Relaxed structures from a DFT study of Sb on B's site beside an adatom of H in free-standing monolayer h-BN

They can include metastable forms and reference structures, such as a clean host or a free molecule. Learned potentials proposed many of the starting structures, and made any amorphous part.

A slab (B80HN81Sb, charge -1), relaxed in r2SCAN+rVV10:
163
Lattice="22.4948 0 0 -11.2474 19.4811 0 0 0 16" pbc="T T F"
N 0 14.431 6.347
B 9.997 0 6.434
B 12.499 0 6.444
B 0 8.654 6.449
N -2.5 10.101 6.421
N 0 10.101 6.404
N 2.5 10.101 6.418
B -3.749 10.823 6.43
B -1.25 10.821 6.394
B 1.25 10.821 6.394
B 3.75 10.823 6.429
N -3.75 12.266 6.408
N -1.25 12.266 6.366
N 1.25 12.266 6.368
N 3.751 12.267 6.413
B -5.001 12.99 6.449
B -2.501 12.988 6.378
B 0 12.987 6.357
B 2.501 12.988 6.384
N -2.5 14.431 6.371
N 2.501 14.431 6.381
B -3.752 15.154 6.416
B -1.251 15.153 6.358
B 1.251 15.153 6.364
B 3.753 15.154 6.431
N -3.75 16.595 6.433
N -1.25 16.596 6.367
N 1.251 16.596 6.375
B -2.502 17.317 6.408
B 0 17.317 6.379
B 2.503 17.317 6.424
N -2.499 18.76 6.437
N 0 18.76 6.407
B 7.495 -0.001 6.509
B 15 -0.001 6.534
N 7.497 1.443 6.543
N 9.997 1.443 6.467
N 12.498 1.443 6.478
B 8.744 2.163 6.511
B 11.248 2.164 6.482
B 13.751 2.163 6.53
N 8.747 3.608 6.53
N 11.248 3.608 6.509
N 13.748 3.608 6.549
B 9.996 4.329 6.522
B 12.499 4.329 6.531
N 7.498 5.772 6.545
N 9.998 5.773 6.533
N 12.498 5.773 6.54
B 1.248 6.487 6.543
B 3.746 6.49 6.545
B 6.244 6.491 6.541
B 8.746 6.495 6.536
B 11.248 6.496 6.54
B 13.749 6.494 6.549
N -3.749 7.937 6.501
N -1.25 7.936 6.478
N 1.25 7.936 6.473
N 3.75 7.937 6.488
N 6.248 7.937 6.511
N 8.748 7.939 6.536
N 13.747 7.939 6.545
N 16.247 7.937 6.526
B -4.997 8.658 6.497
B -2.498 8.655 6.466
B 2.498 8.655 6.458
B 4.998 8.658 6.486
B 7.497 8.661 6.522
B 14.998 8.661 6.531
N -4.999 10.102 6.466
N 5 10.103 6.461
N 7.5 10.105 6.523
N 14.996 10.105 6.527
B -6.249 10.826 6.494
B 6.25 10.826 6.493
N -6.25 12.268 6.493
N 6.25 12.268 6.499
B 5.002 12.99 6.458
N -5 14.431 6.457
N 5.001 14.432 6.471
N 3.751 16.596 6.452
B -5.003 17.317 6.526
B 5.003 17.317 6.549
N 2.5 18.76 6.455
N 14.998 1.443 6.569
B 6.241 2.161 6.632
N 6.248 3.606 6.616
N 16.247 3.607 6.644
B 4.99 4.321 6.637
B 7.494 4.327 6.562
B 15.001 4.327 6.585
N -2.501 5.773 6.597
N 0 5.771 6.583
N 2.501 5.773 6.58
N 4.998 5.769 6.569
N 14.997 5.772 6.565
N 17.497 5.77 6.592
B -3.746 6.49 6.563
B -1.248 6.487 6.551
B 16.251 6.491 6.561
N 11.248 7.94 6.551
B 9.998 8.663 6.553
B 12.498 8.663 6.557
N 9.998 10.106 6.578
N 12.497 10.106 6.579
B 8.75 10.832 6.569
B 11.248 10.833 6.609
B 13.746 10.831 6.569
N 8.751 12.273 6.608
N 13.745 12.273 6.605
B -7.5 12.994 6.566
B 7.501 12.994 6.573
N -7.498 14.432 6.605
N 7.499 14.432 6.617
B -6.252 15.155 6.551
B 6.252 15.156 6.566
N -6.247 16.594 6.598
N 6.247 16.594 6.618
N -4.996 18.759 6.559
N 4.996 18.759 6.585
N 5.002 1.441 6.745
B 16.254 2.161 6.661
N 3.749 3.603 6.732
B -2.494 4.325 6.712
B 0 4.318 6.71
B 2.494 4.324 6.694
B 17.505 4.321 6.664
N 11.248 12.272 6.673
B 10.001 13.004 6.696
B 12.495 13.003 6.693
B -6.247 19.478 6.708
B 6.247 19.478 6.734
N 17.493 1.442 6.774
N -1.258 3.616 6.782
N 1.258 3.615 6.772
N 18.746 3.603 6.757
N 10 14.438 6.808
N 12.496 14.438 6.803
B -8.747 15.157 6.758
B 8.748 15.157 6.768
B -7.495 17.315 6.783
B 7.496 17.315 6.801
N -7.475 18.755 6.846
B 3.737 2.153 6.864
B 18.759 2.153 6.889
B 11.248 15.18 6.939
N -8.735 16.583 6.884
N 8.737 16.583 6.897
N 7.476 18.755 6.868
B -1.224 2.169 7.048
B 1.226 2.168 7.039
N 2.513 1.441 7.108
N 19.984 1.441 7.126
N 0.001 1.523 7.233
N 11.249 16.597 7.204
B -8.702 19.461 7.214
B 8.705 19.461 7.231
B -9.95 17.299 7.279
B 9.954 17.299 7.286
N -9.794 18.663 7.661
N 9.798 18.662 7.671
Sb 11.254 19.442 8.882
H 11.259 17.774 9.653

A slab (B80HN81Sb, charge -1), relaxed in r2SCAN+rVV10:
163
Lattice="22.4948 0 0 -11.2474 19.4811 0 0 0 16" pbc="T T F"
H -9.301 19.381 6.406
N -2.5 10.103 7.323
N 0.001 10.105 7.309
N 2.501 10.107 7.325
B -3.75 10.824 7.33
B -1.25 10.825 7.304
B 1.251 10.826 7.308
B 3.752 10.827 7.343
N -3.749 12.265 7.32
N -1.248 12.267 7.293
N 1.252 12.269 7.301
N 3.752 12.27 7.347
B -2.5 12.989 7.309
B 0.001 12.99 7.299
B 2.502 12.991 7.329
N -2.497 14.43 7.323
N 0.003 14.432 7.314
B -1.25 15.153 7.329
B 1.253 15.154 7.344
B 12.498 -0.002 7.449
N 9.996 1.441 7.449
B 6.246 6.493 7.45
B 8.744 6.49 7.449
N -3.75 7.937 7.405
N -1.251 7.942 7.382
N 1.25 7.945 7.376
N 3.751 7.946 7.389
N 6.249 7.939 7.413
N 8.748 7.935 7.439
N 13.747 7.933 7.444
N 16.247 7.933 7.427
B -4.999 8.658 7.394
B -2.5 8.659 7.366
B 0 8.661 7.352
B 2.501 8.663 7.359
B 5 8.662 7.387
B 7.498 8.658 7.424
B 14.997 8.657 7.425
N -4.999 10.1 7.359
N 5.001 10.106 7.369
N 7.499 10.102 7.428
N 14.996 10.099 7.41
B -6.25 10.824 7.381
B 6.251 10.825 7.405
N -6.249 12.263 7.38
N 6.25 12.267 7.427
B -7.501 12.99 7.44
B -5.001 12.989 7.354
B 5.003 12.991 7.4
N -4.998 14.427 7.372
N 2.503 14.433 7.35
N 5.002 14.432 7.436
B -6.252 15.154 7.438
B -3.752 15.153 7.361
B 3.754 15.155 7.409
N -3.746 16.591 7.396
N -1.247 16.594 7.36
N 1.254 16.596 7.375
N 3.754 16.596 7.45
B -2.502 17.316 7.393
B 0.001 17.317 7.381
B 2.504 17.317 7.428
N -2.498 18.757 7.428
N 0.002 18.759 7.413
B -1.253 19.478 7.428
B 15.001 -0.001 7.54
N 7.492 1.441 7.49
N 12.499 1.442 7.471
B 6.226 2.155 7.542
B 8.737 2.159 7.468
B 11.244 2.161 7.46
B 13.75 2.161 7.515
N 6.245 3.608 7.537
N 8.745 3.605 7.471
N 11.247 3.605 7.465
N 13.749 3.605 7.512
B 7.489 4.323 7.488
B 9.993 4.324 7.461
B 12.497 4.325 7.479
B 15 4.325 7.539
N -2.502 5.777 7.525
N -0.002 5.787 7.518
N 2.503 5.791 7.496
N 4.998 5.778 7.483
N 7.497 5.772 7.462
N 9.997 5.769 7.454
N 12.497 5.769 7.466
N 14.998 5.769 7.494
N 17.498 5.768 7.524
B -3.748 6.493 7.483
B -1.25 6.498 7.471
B 1.251 6.5 7.459
B 3.751 6.501 7.453
B 11.246 6.49 7.455
B 13.748 6.49 7.466
B 16.249 6.489 7.48
N 11.247 7.934 7.453
B 9.997 8.656 7.453
B 12.497 8.657 7.452
N 9.997 10.099 7.477
N 12.496 10.098 7.468
B 8.749 10.824 7.475
B 11.247 10.823 7.505
B 13.745 10.825 7.45
N 8.748 12.264 7.527
N 13.744 12.263 7.481
B 7.5 12.987 7.507
N -7.5 14.423 7.465
B 6.253 15.153 7.534
N -6.245 16.585 7.488
B -5.005 17.316 7.461
B 5.005 17.317 7.546
N -4.995 18.754 7.507
N 2.503 18.76 7.465
B -3.759 19.476 7.475
N 4.988 1.444 7.604
N 15.002 1.442 7.567
N 16.249 3.606 7.614
B 2.506 4.348 7.63
B 4.991 4.327 7.562
B 17.503 4.323 7.624
N 11.246 12.26 7.578
B 9.999 12.987 7.616
B 12.495 12.991 7.584
N 7.498 14.426 7.572
B -8.75 15.153 7.6
N 6.251 16.593 7.603
B -7.5 17.328 7.585
N -7.48 18.745 7.597
N 5 18.759 7.593
B -8.848 19.443 7.561
B -6.271 19.467 7.573
B 3.721 2.156 7.745
B 16.255 2.161 7.65
N 3.749 3.621 7.669
N 18.748 3.606 7.738
N 1.258 3.658 7.748
B -2.499 4.335 7.671
B 0.002 4.346 7.681
N 12.493 14.422 7.699
B 8.748 15.142 7.722
N -8.75 16.573 7.668
B 6.249 19.479 7.736
N 17.5 1.443 7.773
N -1.257 3.63 7.766
N 9.996 14.42 7.751
B 7.5 17.31 7.778
N 2.49 1.471 7.942
B 18.759 2.16 7.891
B 11.249 15.147 7.879
N 8.739 16.572 7.858
N 7.483 18.755 7.858
B 1.281 2.229 8.022
B -1.242 2.215 8.111
B -9.948 17.274 8.13
N 19.993 1.449 8.153
N 11.248 16.558 8.181
B 9.968 17.272 8.209
B 8.713 19.457 8.201
N 0.021 1.636 8.385
N -9.779 18.619 8.489
N 9.831 18.651 8.566
Sb 0.118 0.027 9.594

A slab (B80HN81Sb, charge -1, net moment 2 μB), relaxed in r2SCAN+rVV10:
163
Lattice="22.4948 0 0 -11.2474 19.4811 0 0 0 16" pbc="T T F"
N -9.924 18.723 6.687
H -10.804 19.227 6.681
N 3.748 7.938 6.846
B 2.496 8.657 6.835
B 4.996 8.658 6.831
N -0.002 10.102 6.823
N 2.497 10.102 6.801
N 4.997 10.102 6.803
N 7.497 10.102 6.827
B -1.251 10.822 6.831
B 1.248 10.823 6.806
B 3.747 10.824 6.798
B 6.247 10.825 6.813
B 8.747 10.828 6.844
N -3.749 12.264 6.847
N -1.25 12.266 6.824
N 1.248 12.267 6.805
N 3.747 12.267 6.801
N 6.246 12.267 6.818
B -2.5 12.987 6.843
B -0.001 12.988 6.824
B 2.498 12.989 6.816
B 4.997 12.991 6.824
B 2.501 0.004 6.923
N 2.498 5.777 6.943
N 4.997 5.773 6.925
N 7.497 5.772 6.931
B 1.246 6.492 6.942
B 3.744 6.493 6.902
B 6.244 6.492 6.901
B 8.746 6.493 6.921
N -3.749 7.935 6.947
N -1.251 7.938 6.914
N 1.248 7.939 6.869
N 6.247 7.937 6.854
N 8.747 7.937 6.88
N 11.247 7.937 6.912
N 13.747 7.935 6.94
B -4.997 8.655 6.926
B -2.5 8.656 6.903
B -0.002 8.656 6.866
B 7.496 8.659 6.851
B 9.997 8.66 6.882
B 12.498 8.659 6.909
B 14.998 8.656 6.927
N -4.999 10.099 6.88
N -2.5 10.1 6.855
N 9.997 10.102 6.86
N 12.497 10.101 6.881
N 14.997 10.1 6.889
B -6.248 10.821 6.877
B -3.749 10.821 6.859
B 11.247 10.828 6.87
B 13.746 10.826 6.88
N -6.247 12.263 6.866
N 8.746 12.269 6.853
N 11.246 12.268 6.876
N 13.746 12.267 6.873
B -7.498 12.988 6.878
B -4.999 12.987 6.863
B 7.496 12.993 6.851
B 9.997 12.998 6.89
B 12.494 12.997 6.883
N -7.495 14.427 6.895
N -4.997 14.428 6.878
N -2.499 14.43 6.864
N -0.001 14.431 6.853
N 2.497 14.431 6.851
N 4.995 14.431 6.866
N 7.493 14.43 6.894
N 9.995 14.434 6.947
N 12.494 14.435 6.905
B -8.748 15.154 6.912
B -6.249 15.153 6.896
B -3.749 15.152 6.888
B -1.25 15.152 6.879
B 1.249 15.153 6.877
B 3.748 15.154 6.89
B 6.247 15.157 6.922
N -8.741 16.586 6.912
N -6.244 16.593 6.916
N -3.747 16.593 6.924
N -1.249 16.594 6.923
N 1.248 16.595 6.93
B -9.998 17.315 6.89
B -7.5 17.318 6.92
B -4.999 17.316 6.942
B -2.5 17.316 6.944
B 4.998 -0.001 6.988
B 7.497 -0.001 6.989
B 9.998 -0.001 6.999
B 12.499 -0.001 7.029
N 4.995 1.443 7.001
N 7.497 1.443 6.998
N 9.998 1.443 7.015
B 6.239 2.163 6.997
B 8.745 2.163 7.003
B 11.248 2.163 7.034
N 3.746 3.609 7.032
N 6.246 3.608 6.986
N 8.747 3.608 6.991
N 11.248 3.608 7.025
B 2.491 4.33 7.026
B 4.99 4.325 6.982
B 7.494 4.328 6.97
B 9.997 4.328 6.992
B 12.5 4.328 7.036
N -0.002 5.779 7.021
N 9.997 5.772 6.957
N 12.498 5.772 6.997
N 14.998 5.771 7.043
B -3.746 6.49 7.03
B -1.25 6.492 7.001
B 11.248 6.493 6.954
B 13.75 6.492 6.993
B 16.251 6.489 7.025
N 16.247 7.934 6.956
B 8.744 15.16 6.965
B 11.243 15.174 6.97
N 3.745 16.595 6.956
N 6.241 16.593 7.014
B 0 17.316 6.95
B 2.5 17.317 6.973
B 4.999 17.318 7.025
N -7.487 18.759 6.952
N -4.994 18.758 6.979
N -2.498 18.759 6.98
N 0 18.759 6.995
N 2.498 18.759 7.032
B 15 -0.002 7.09
N 2.485 1.443 7.11
N 12.498 1.443 7.056
N 14.999 1.442 7.129
B 3.729 2.158 7.051
B 13.752 2.162 7.091
N 1.252 3.624 7.13
N 13.748 3.607 7.083
B -0.002 4.331 7.148
B 15.003 4.326 7.099
N -2.5 5.774 7.068
N 17.498 5.769 7.076
N 8.735 16.586 7.085
N 11.241 16.608 7.053
B 7.496 17.318 7.126
N 4.995 18.758 7.103
B 16.258 2.159 7.191
N 16.249 3.606 7.167
B -2.493 4.326 7.194
B 17.507 4.321 7.168
N 7.487 18.754 7.249
B 6.254 19.476 7.208
N 17.5 1.441 7.268
B 1.232 2.177 7.341
N -1.251 3.619 7.258
N 18.75 3.605 7.256
B 9.98 17.327 7.293
B 18.769 2.151 7.357
N 20.004 1.438 7.527
B -1.219 2.174 7.522
B 8.757 19.447 7.505
N 0.032 1.545 7.742
N 9.931 18.679 7.702
Sb -11.22 19.456 9.319

A slab (B80HN81Sb, charge -1), relaxed in HSE06:
163
Lattice="22.4557 0 0 -11.2278 19.4472 0 0 0 16" pbc="T T F"
N -9.913 18.687 6.639
H -10.787 19.191 6.696
B 7.483 -0.002 6.942
N 7.483 1.44 6.942
N 6.235 3.6 6.945
N 8.732 3.601 6.944
B 7.48 4.318 6.932
N 4.987 5.76 6.917
N 7.484 5.761 6.914
N 9.98 5.762 6.948
B 3.738 6.479 6.914
B 6.233 6.479 6.899
B 8.731 6.481 6.921
N 1.246 7.924 6.921
N 3.741 7.923 6.874
N 6.237 7.922 6.874
N 8.733 7.923 6.905
N 11.228 7.923 6.949
B -0.001 8.641 6.935
B 2.493 8.641 6.88
B 4.988 8.642 6.863
B 7.484 8.644 6.882
B 9.98 8.645 6.921
N -2.495 10.083 6.946
N -0.001 10.084 6.898
N 2.494 10.084 6.857
N 4.989 10.084 6.85
N 7.485 10.085 6.875
N 9.98 10.085 6.916
N 12.476 10.085 6.95
B -3.742 10.803 6.95
B -1.248 10.803 6.912
B 1.247 10.803 6.871
B 3.742 10.805 6.851
B 6.237 10.806 6.865
B 8.733 10.81 6.902
B 11.228 10.81 6.938
N -6.236 12.243 6.947
N -3.741 12.243 6.927
N -1.247 12.244 6.896
N 1.247 12.245 6.867
N 3.742 12.245 6.858
N 6.237 12.246 6.879
N 8.733 12.248 6.923
B -4.99 12.965 6.933
B -2.495 12.964 6.909
B 0 12.965 6.884
B 2.495 12.966 6.872
B 4.991 12.968 6.884
B 7.485 12.97 6.92
N -7.482 14.403 6.949
N -4.988 14.404 6.923
N -2.493 14.404 6.905
N 0.001 14.405 6.895
N 2.495 14.406 6.899
N 4.989 14.406 6.925
B -6.238 15.127 6.93
B -3.742 15.126 6.915
B -1.247 15.126 6.907
B 1.249 15.126 6.912
B 3.744 15.128 6.938
N -8.728 16.56 6.933
N -6.234 16.564 6.918
N -3.74 16.565 6.92
N -1.246 16.566 6.923
N 1.248 16.566 6.944
B -9.982 17.295 6.917
B -7.489 17.288 6.918
B -4.992 17.286 6.927
B -2.495 17.286 6.928
B 0.001 17.287 6.945
N -7.478 18.726 6.93
N -4.987 18.725 6.942
N -2.493 18.726 6.939
B -8.742 19.444 6.914
B 9.981 -0.001 6.958
B 12.478 -0.001 7.012
N 4.983 1.439 6.966
N 9.981 1.44 6.966
N 12.478 1.44 7.032
B 3.719 2.148 7.044
B 6.226 2.157 6.95
B 8.729 2.159 6.95
B 11.23 2.159 6.998
N 3.738 3.598 7.028
N 11.229 3.601 6.996
B 2.487 4.319 7.042
B 4.98 4.315 6.962
B 9.98 4.32 6.961
B 12.479 4.319 7.031
N 2.493 5.764 6.961
N 12.477 5.761 7.011
B 1.244 6.479 6.981
B 11.229 6.482 6.968
B 13.726 6.481 7.033
N -3.742 7.922 7.035
N -1.248 7.923 6.99
N 13.724 7.922 7
N 16.22 7.921 7.037
B -4.988 8.641 7.017
B -2.495 8.641 6.99
B 12.477 8.645 6.965
B 14.973 8.642 7.005
N -4.989 10.082 6.976
N 14.971 10.083 6.975
B -6.237 10.804 6.966
B 13.723 10.808 6.959
N 11.228 12.248 6.953
N 13.722 12.247 6.952
B -7.485 12.968 6.95
B 9.981 12.977 6.97
B 12.473 12.977 6.959
N 7.482 14.406 6.969
N 9.981 14.41 7.036
N 12.473 14.412 6.975
B -8.733 15.131 6.962
B 6.239 15.13 6.987
B 8.731 15.134 7.05
N 3.742 16.566 6.992
B 2.497 17.287 6.99
N 0.002 18.727 6.969
N 2.496 18.727 7.033
B -6.243 19.444 6.955
B 14.975 -0.001 7.104
N 2.478 1.434 7.136
N 14.975 1.44 7.138
B 13.73 2.158 7.087
N 13.726 3.6 7.085
B 14.978 4.317 7.125
N -2.495 5.763 7.131
N -0.001 5.766 7.07
N 14.973 5.76 7.087
N 17.469 5.759 7.139
B -3.739 6.479 7.103
B -1.248 6.479 7.064
B 16.224 6.478 7.089
B 11.227 15.152 7.052
N 6.234 16.565 7.076
N 11.226 16.584 7.141
B 4.993 17.288 7.069
N 4.989 18.726 7.135
B 16.232 2.155 7.216
N 1.251 3.614 7.172
N 16.222 3.599 7.198
B -2.489 4.318 7.249
B 0 4.321 7.197
B 17.477 4.313 7.215
N 8.724 16.557 7.178
B 7.486 17.287 7.203
N 17.472 1.438 7.306
N -1.248 3.612 7.317
N 18.719 3.597 7.303
N 7.475 18.722 7.323
B 6.243 19.444 7.254
B 18.739 2.146 7.406
B 1.243 2.171 7.41
B 9.969 17.286 7.414
N 19.971 1.435 7.6
B -1.22 2.184 7.628
B 8.727 19.412 7.63
N 0.044 1.576 7.876
N 9.886 18.623 7.878
Sb 22.337 0.071 9.361

A slab (B80HN81Sb, charge -1), relaxed in HSE06:
163
Lattice="22.4557 0 0 -11.2278 19.4472 0 0 0 16" pbc="T T F"
B 16.224 6.478 6.448
N -3.742 7.921 6.394
N -1.246 7.919 6.388
N 1.249 7.919 6.405
N 3.744 7.921 6.438
N 13.724 7.925 6.445
N 16.219 7.922 6.415
B -4.988 8.641 6.398
B -2.493 8.638 6.377
B 0.001 8.637 6.378
B 2.495 8.638 6.402
B 4.99 8.641 6.436
B 14.972 8.645 6.432
N -4.99 10.084 6.394
N -2.494 10.082 6.361
N 0.001 10.081 6.354
N 2.496 10.082 6.373
N 4.992 10.083 6.412
N 14.97 10.087 6.446
B -6.238 10.807 6.435
B -3.742 10.803 6.385
B -1.247 10.801 6.36
B 1.249 10.801 6.362
B 3.744 10.802 6.39
B 6.239 10.806 6.442
N -3.742 12.244 6.408
N -1.247 12.243 6.373
N 1.249 12.243 6.367
N 3.744 12.244 6.393
B -2.495 12.964 6.405
B 0.001 12.963 6.381
B 2.497 12.964 6.388
B 4.993 12.966 6.435
N -2.494 14.404 6.44
N 0.001 14.404 6.407
N 2.496 14.404 6.41
B -1.247 15.124 6.439
B 1.249 15.124 6.42
B 3.745 15.125 6.447
N 1.248 16.564 6.448
B 9.98 -0.001 6.527
B 12.477 -0.002 6.497
N 9.981 1.44 6.538
N 12.476 1.44 6.505
N 14.972 1.439 6.542
B 11.228 2.16 6.516
B 13.727 2.159 6.514
N 11.229 3.601 6.507
N 13.724 3.601 6.5
B 9.98 4.321 6.52
B 12.478 4.321 6.49
B 14.976 4.319 6.504
N -2.495 5.76 6.491
N 0.001 5.758 6.509
N 2.498 5.761 6.539
N 7.486 5.761 6.53
N 9.981 5.763 6.497
N 12.476 5.763 6.471
N 14.972 5.761 6.463
N 17.468 5.757 6.476
B -3.738 6.476 6.45
B -1.244 6.473 6.458
B 1.247 6.473 6.481
B 3.74 6.477 6.507
B 6.234 6.478 6.513
B 8.732 6.483 6.5
B 11.229 6.484 6.477
B 13.726 6.483 6.456
N 6.239 7.922 6.465
N 8.734 7.925 6.478
N 11.229 7.926 6.471
B 7.485 8.645 6.466
B 9.981 8.648 6.482
B 12.477 8.648 6.468
N 7.488 10.087 6.462
N 9.982 10.089 6.503
N 12.476 10.089 6.497
B 8.735 10.813 6.503
B 11.229 10.814 6.536
B 13.722 10.813 6.499
N -6.238 12.246 6.473
N 6.24 12.246 6.456
B -4.991 12.967 6.462
B 7.488 12.971 6.528
N -4.989 14.405 6.51
N 4.991 14.405 6.462
B -3.743 15.126 6.495
B 6.241 15.128 6.546
N -3.741 16.564 6.537
N -1.247 16.564 6.472
N 3.742 16.564 6.475
B -2.496 17.285 6.518
B 0.001 17.285 6.471
B 2.497 17.285 6.47
B 4.993 17.286 6.545
N -2.493 18.725 6.547
N 0.001 18.725 6.495
N 2.494 18.725 6.492
B 3.745 19.445 6.532
B 7.485 -0.002 6.609
N 7.486 1.439 6.625
B 8.73 2.159 6.574
B 16.226 2.157 6.601
N 6.239 3.6 6.647
N 8.733 3.601 6.559
N 16.22 3.599 6.558
B -2.489 4.315 6.621
B 4.982 4.313 6.646
B 7.482 4.319 6.578
B 17.476 4.312 6.563
N 4.99 5.758 6.55
N 8.736 12.251 6.551
N 11.229 12.251 6.614
N 13.721 12.252 6.561
B -7.486 12.971 6.552
B 9.984 12.981 6.644
N -7.484 14.406 6.625
N 7.486 14.406 6.582
B -6.239 15.128 6.602
N 6.235 16.564 6.599
B -4.991 17.286 6.621
N 4.986 18.725 6.569
N 17.464 1.439 6.711
B 6.232 2.157 6.692
N -1.255 3.609 6.718
N 1.256 3.609 6.748
N 3.743 3.596 6.742
N 18.715 3.595 6.664
B 0.001 4.31 6.656
B 2.491 4.316 6.675
B 12.473 12.981 6.653
B 8.732 15.13 6.733
N -6.233 16.563 6.672
N -4.983 18.725 6.657
B 6.236 19.444 6.693
N 4.994 1.44 6.804
B 18.727 2.15 6.816
N 9.983 14.413 6.769
N 12.473 14.413 6.786
B -8.731 15.13 6.771
B -7.481 17.284 6.839
B 7.482 17.285 6.77
N 7.462 18.722 6.826
B -6.234 19.444 6.782
B 3.729 2.15 6.894
B 11.227 15.154 6.917
N -8.72 16.553 6.915
N 8.72 16.554 6.866
N -7.461 18.722 6.904
B -1.224 2.169 7.007
B 1.221 2.169 7.037
N 2.504 1.441 7.127
N 19.948 1.44 7.068
N -0.004 1.529 7.23
N 11.225 16.567 7.191
B -8.692 19.429 7.242
B 8.688 19.429 7.185
B -9.939 17.269 7.287
B 9.932 17.269 7.259
N 9.775 18.632 7.637
N -9.788 18.631 7.672
Sb 11.207 19.405 8.869
H 11.196 17.747 9.646

A slab (B80HN81Sb, charge -2, net moment 1 μB), relaxed in r2SCAN+rVV10:
163
Lattice="22.4948 0 0 -11.2474 19.4811 0 0 0 16" pbc="T T F"
H -9.311 19.377 6.413
B 0 8.661 7.344
N -2.499 10.102 7.318
N 0.001 10.105 7.303
N 2.501 10.106 7.318
B -3.75 10.823 7.329
B -1.249 10.824 7.3
B 1.251 10.826 7.302
B 3.752 10.826 7.335
N -3.749 12.264 7.32
N -1.248 12.267 7.291
N 1.252 12.269 7.295
N 3.752 12.269 7.337
B -2.5 12.988 7.309
B 0.002 12.989 7.296
B 2.503 12.99 7.321
N -2.497 14.429 7.325
N 0.003 14.432 7.312
N 2.504 14.433 7.341
B -1.249 15.153 7.33
B 1.253 15.154 7.339
B 3.751 6.5 7.45
N -3.75 7.936 7.397
N -1.251 7.941 7.373
N 1.25 7.944 7.367
N 3.752 7.945 7.384
N 6.249 7.939 7.412
N 8.748 7.935 7.442
N 13.747 7.933 7.447
N 16.247 7.933 7.424
B -4.999 8.657 7.391
B -2.5 8.659 7.359
B 2.501 8.662 7.352
B 5.001 8.661 7.383
B 7.498 8.658 7.423
B 14.997 8.656 7.426
N -4.999 10.099 7.357
N 5.001 10.105 7.362
N 7.499 10.102 7.423
N 14.996 10.098 7.411
B -6.25 10.823 7.381
B 6.251 10.825 7.397
N -6.249 12.263 7.381
N 6.251 12.267 7.415
B -7.5 12.989 7.44
B -5 12.988 7.355
B 5.003 12.99 7.388
N -4.998 14.426 7.375
N 5.003 14.432 7.42
B -6.252 15.154 7.441
B -3.751 15.152 7.364
B 3.754 15.154 7.396
N -3.746 16.591 7.4
N -1.247 16.594 7.362
N 1.254 16.596 7.371
N 3.754 16.596 7.436
B -2.502 17.315 7.397
B 0.001 17.316 7.381
B 2.504 17.317 7.419
N -2.498 18.757 7.433
N 0.002 18.758 7.415
B -1.253 19.478 7.434
B 1.251 19.479 7.447
B 15.001 -0.002 7.529
N 7.492 1.44 7.496
N 9.996 1.44 7.456
N 12.499 1.441 7.472
B 6.226 2.155 7.546
B 8.737 2.158 7.476
B 11.245 2.16 7.465
B 13.75 2.161 7.512
N 6.245 3.608 7.54
N 8.745 3.605 7.478
N 11.247 3.604 7.471
N 13.749 3.605 7.511
B 7.49 4.323 7.494
B 9.993 4.324 7.469
B 12.497 4.325 7.483
B 15 4.325 7.535
N -2.501 5.776 7.513
N -0.002 5.786 7.508
N 2.503 5.791 7.491
N 4.998 5.777 7.483
N 7.497 5.771 7.467
N 9.997 5.769 7.461
N 12.497 5.769 7.471
N 14.998 5.768 7.493
N 17.498 5.768 7.515
B -3.748 6.493 7.473
B -1.25 6.497 7.46
B 1.251 6.5 7.451
B 6.246 6.492 7.452
B 8.745 6.49 7.455
B 11.246 6.49 7.461
B 13.748 6.49 7.468
B 16.249 6.489 7.476
N 11.247 7.933 7.457
B 9.997 8.656 7.455
B 12.497 8.656 7.455
N 9.998 10.098 7.475
N 12.497 10.098 7.468
B 8.749 10.823 7.469
B 11.247 10.822 7.503
B 13.746 10.824 7.451
N 8.749 12.264 7.517
N 13.744 12.263 7.48
B 7.501 12.987 7.493
N -7.5 14.423 7.466
B 6.254 15.153 7.517
N -6.245 16.585 7.49
B -5.004 17.315 7.464
B 5.005 17.317 7.529
N -4.995 18.754 7.511
N 2.503 18.759 7.458
B -3.758 19.475 7.481
N 4.987 1.443 7.604
N 15.002 1.441 7.557
B 16.255 2.161 7.638
N 16.249 3.605 7.604
B 2.506 4.348 7.626
B 4.991 4.327 7.563
B 17.503 4.323 7.613
N 11.246 12.26 7.572
B 9.999 12.987 7.606
B 12.495 12.99 7.58
N 7.499 14.426 7.555
B -8.749 15.153 7.598
N 6.252 16.593 7.583
B -7.5 17.327 7.583
N -7.481 18.745 7.594
N 5.001 18.759 7.577
B -8.849 19.442 7.564
B -6.271 19.466 7.574
B 3.721 2.155 7.744
N 3.748 3.62 7.668
N 18.748 3.605 7.724
N 1.258 3.657 7.741
B -2.499 4.335 7.657
B 0.002 4.345 7.67
N 9.996 14.42 7.739
N 12.494 14.422 7.694
B 8.748 15.142 7.706
N -8.751 16.573 7.665
B 6.249 19.478 7.718
N 17.5 1.442 7.757
N -1.257 3.629 7.753
N 8.739 16.572 7.84
B 7.5 17.31 7.758
N 7.484 18.755 7.838
N 2.489 1.47 7.942
B 18.759 2.159 7.876
B 11.249 15.147 7.871
B 1.28 2.229 8.017
N 19.992 1.448 8.14
B -1.243 2.215 8.099
B -9.948 17.273 8.129
N 11.247 16.557 8.174
B 9.967 17.272 8.196
B 8.712 19.457 8.185
N 0.019 1.635 8.378
N -9.777 18.617 8.494
N 9.83 18.651 8.552
Sb 0.111 0.027 9.587
